Calculated properties

the reaction RuO(cymene)* → RuO* + cymene* on Ru(10-11), cymene: p-cymene | optB88-vdW//rev-vdW-DF2 (remark: this method puts whole depositions too far uphill; an adsorbate's ring lies on the surface, and has nearly left its metal) | ΔE_rxn (species adsorbed separately): -0.38 eV
4H-SiC in P6_3mc, Ge–Be complex (Ge_Si–Be_Si), 4H polytype, charge -2, on the Si site with 4 C at 1.89 to 1.90 Å | r2SCAN meta-GGA (remark: such values missed their lab check) | C 1s XPS binding energy shift from the pristine host (initial-state approximation, one atom 1.1 Å away from the defect center): -1.58 eV | initial-state chemical shift of the C 1s binding energy with respect to the defect-free host, averaged over 2 atoms located 2.4 Å from the center of the defect: -1.71 eV | initial-state chemical shift of the C 1s binding energy with respect to the defect-free host, averaged over 2 atoms located 2.5 Å from the center of the defect: -0.65 eV | initial-state chemical shift of the Si 2p binding energy with respect to the defect-free host, averaged over 2 atoms located 2.6 Å from the center of the defect: -0.99 eV | initial-state chemical shift of the Si 2p binding energy with respect to the defect-free host, averaged over 2 atoms located 2.7 Å from the center of the defect: -0.99 eV | C 1s XPS binding energy shift from the pristine host (initial-state approximation, one atom 3.3 Å away from the defect center): -1.74 eV
amorphous In-Ga-Zn oxide (In:Ga:Zn = 1:2:1), Ga atom (bonded to 4 O; 3.66 Å from the defect) at an O vacancy holding one H (charge +1; as H on metal; the missing O was bonded to 2 Ga and 1 Zn; nearest metals Ga at 1.6 Å, Zn at 2.6 Å, Ga at 2.7 Å, Ga at 2.9 Å and Ga at 3.1 Å) | LAK on r2SCAN geometries (remark: such values missed their lab check; a learned potential made the glass) | ⁷¹Ga C_Q: -20.9 MHz
amorphous Ga-Zn-O with Ga:Zn = 2:1, Zn atom (neighbours O at 1.86, 2.00, 2.09 and 2.29 Å; nearest metal Ga at 2.85 Å; 3.85 Å from the defect) at an O vacancy (charge +2; the missing O was bonded to 2 Ga and 2 Zn; nearest metals Ga at 2.1 Å, Ga at 2.3 Å, Zn at 2.4 Å, Zn at 2.7 Å and Ga at 3.6 Å) | r2SCAN meta-GGA (remark: such values missed their lab check; a learned potential made the glass; the sign means little, as η is near 1) | ⁶⁷Zn C_Q: -34.7 MHz | electric field gradient asymmetry parameter: 0.90
clean Si(100)-p(2×2) with buckled dimers, one impact of a neutral 25 eV Ne atom, incident along the normal, on a line that passes 1.79 Å from Si at the top and 0.84 Å from Si 1.4 Å below the top, slab at 0 K, depths below the host's highest atom, negative above it | r2SCAN molecular dynamics (remark: one trajectory, not a mean) | total kinetic energy of the slab atoms after 0.8 fs: 0.00 eV | total kinetic energy of the slab atoms after 5.1 fs: 0.00 eV | total kinetic energy of the slab atoms after 9.3 fs: 0.01 eV | total kinetic energy of the slab atoms after 13.6 fs: 0.05 eV | total kinetic energy of the slab atoms after 18.1 fs: 0.28 eV | total kinetic energy of the slab atoms after 22.9 fs: 1.25 eV
Me-amd adsorbed on Si-terminated NiSi2(111) precovered with 5.2 CH3 per nm², 1.15 nm² cell, Me-amd: N,N'-dimethylacetamidinate | rev-vdW-DF2 (remark: this method missed its lab check on clean surfaces) | formation energy referenced to gas-phase CH4, NH3 and H2: 3.45 eV | shift in adsorption energy vs. the clean surface (positive if weaker): 0.41 eV
wurtzite AlN, Ti–Mg complex (Ti_Al–Mg_Al), charge +1, spin 1/2, about Cs symmetry, nucleus: Ti with 4 N at 1.88 to 1.93 Å, part of the defect, 4.99 Å from the atom with the most spin | PBEsol on HSE06 geometries (remark: transition-metal guests' couplings missed their lab check) | ⁴⁷Ti isotropic hyperfine coupling constant: -0.39 MHz | dipolar hyperfine constant T for ⁴⁷Ti (A∥ = a_iso + 2T): -0.10 MHz
diamond-cubic Ge in Fd-3m, Ru substitutional (Ru_Ge), at the measured lattice, charge -1, spin 1/2, about C3v symmetry, nucleus: Ge with 4 Ge at 2.45 Å, 6.23 Å from the atom with the most spin, mean of 3 alike | HSE06 hybrid DFT (remark: sensitive to the k-mesh; rough, as it's sensitive to the k-mesh; the isotropic part lacks core polarization) | isotropic ⁷³Ge hyperfine constant: -20.0 MHz | ⁷³Ge anisotropic hf coupling A_aniso (A∥ = A_iso + 2A_aniso): -0.90 MHz